Simulation summary

We ran r²SCAN on CaFe2O4-type SrIn2O4 and found that its STH level depth is 1.36 eV and its STH binding energy is 0.471 eV. When a (110)-oriented surface of Co5 Mn4 Zn1 (P4/mmm) (slab: large) is calculated with learned potential, on a structure that it relaxed and DFT didn't, the E_ads(S) from an ML potential on its own relaxed geometry without DFT relaxation is -2.55 eV. We ran r²SCAN on Cu2CdSiSe2S2 (C2) and found that its ΔHf is -0.55 eV atom⁻¹. We ran r²SCAN+rVV10 on Hg4 In5 Se1 (R-3m) and found that its atomic volume is 25.4 Å^3/atom.